crystal, space group, theory, long-wavelength index of refraction, electronic part of the relative permittivity (εel), n(589 nm), νd, direct absorption onset at α = 1 μm⁻¹ [eV], computed blueshift of the absorption onset from the bandgap [eV]
cubic Cs₂KCmI₆, Fm-3m, r²SCAN+rVV10 shifted to the HSE06 gap, 1.79, 3.19, 1.83, 26, 4.42, 0.11